Computed values

## Cd₃PbSeTe₃ (space group No. 25)
GLLB-SC results
calculated minimum direct band gap: 2.343 eV

## Al₂InN₂Sb (space group No. 156)
revTPSS results
electronic density of states near the Fermi level (within about 0.2 eV): 0.226 states/eV per atom

## PbHgSSe (space group No. 10), pressurized to 1.5 GPa
DFT-PBEsol results
volume per atom: 23.7 Å3/atom

## intermetallic Ta₂Nb₃Hg (space group No. 65)
vdW-DF-C09 results
volume per atom: 17.8 Å3/atom

## CdO (space group Fm-3m), on the lattice of CaO
optPBE-vdW results
electronic density of states near the Fermi level (within about 0.2 eV): 0.300 states/eV per atom
Fermi-surface average of vF: 2.081 10⁵ m/s
G_VRH: 41.91 GPa
isotropic Young's modulus in the Voigt–Reuss–Hill (VRH) scheme: 111.5 GPa
single-crystal elastic constant C11: 157.2 GPa
single-crystal elastic constant C12: 85.61 GPa

## Sr₂Ga₂O₅ (strontium gallium oxide) (space group No. 71)
DFT-PBEsol results
density: 3.550 g/cm³
avg. NN distance rNN: 1.925 angstrom
unit-cell edge length a: 3.735 angstrom
lattice constant b: 6.063 angstrom
c-axis lattice parameter: 16.30 angstrom
mean distance between the gallium site and the 3 closest atoms: 1.767 angstrom

## Y₂GaAlN₄ (yttrium gallium aluminum nitride) (space group No. 12), ε = +1% along [010], all other strain components zero
DFT-HSE06 results
avg. NN distance rNN: 2.209 angstrom
distance from nitrogen to the closest atom in its first coordination shell: 2.140 angstrom
longest N–X distance (X = first-shell neighbor): 2.360 angstrom

## In2GaAlS4 (space group I-4)
DFT-r2SCAN results
enthalpy of formation: -0.74 eV per atom